First-principles data

When Hf6FeSe2 (P-62m) is calculated with r2SCAN+rVV10, the DOS within ~0.4 eV of EF is 0.603 states/eV per atom.
We ran DFT (PBEsol) on SrAuZn (Pnma, #62) and found that its DOS within ~0.4 eV of EF is 0.569 states/eV per atom.